First-principles data

compound & symmetry & case & method & remark & result \\
\hline
TaMoTe₃Se & - & freestanding sheet & WC & doubtful & density of states within about 0.4 eV of the Fermi level 0.591 states/eV per atom \\
Ba₂Sr₂HfZr₃O₁₂ & P1̄, #2 & - & r2SCAN & - & density 6.338 g/cm³; mean distance to the nearest neighbour 2.213 Å; lattice constant a 5.878 Å; lattice constant b 5.881 Å; lattice constant c 8.292 Å; mean distance from Hf to its 6 nearest neighbours 2.080 Å \\
(0 0 1)-oriented tetragonal barium peroxide surface & I4/mmm, #139 & 3.4 Å slab & HSE06@PBE & - & computed band gap 4.38 eV \\
(112̄0)-oriented ordered AlP₀.₅As₀.₅ surface & P3m1, #156 & 7.9 Å slab & LDA & - & electron affinity 3.97 eV \\
ordered Sn₀.₁₂₅Ge₀.₈₇₅ & Amm2, #38 & neutral Sn-site vacancy (VSn), 32-atom host supercell, Sn-rich regime & SevenNet-0 (machine-learned potential) & - & defect formation energy 0.94 eV \\
(1 0 0)-oriented ThBiSe surface & P4/nmm, #129 & 10.8 Å slab & r2SCAN & - & computed band gap 0.00 eV \\
1T-hafnium diselenide & P3̄m1, #164 & freestanding sheet, layer count 1 & PBE+D3(BJ) & - & ionization energy 5.47 eV \\
calcium hydride fluoride (CaHF) & F4̄3m, #216 & (1 1 0) surface plane, 11.6 Å slab & HSE06@PBE & - & electron affinity 0.78 eV \\
ordered Mg₀.₅Zn₀.₅O & Pmc2₁, #26 & - & PBE & - & energy of formation -2.06 eV/atom \\
1T-SnSSe & - & freestanding sheet, 5 monolayers & HSE06@PBE & doubtful & ionization energy 5.72 eV \\
GdYN₂ & P4/mmm, #123 & - & SevenNet-0 (machine-learned potential) & - & energy of formation -1.66 eV/atom \\
SbNi₂AlO₆ & R3, #146 & substitutional Zn impurity at the Al site (ZnAl), site fraction 1/4 & PBE & - & substitution energy 4.29 eV \\